DFT results

1. RhAl [Pm-3m], Ti on Al's site, rich limits set by the pure elements or spontaneous vacancies, ignoring other compounds: RPBE on r2SCAN geometries (remark: not checked against measurements) solution energy of Ti under Rh-rich conditions, relative to bulk Ti -1.42 eV, solution energy of Ti under Al-rich conditions, relative to bulk Ti 0.17 eV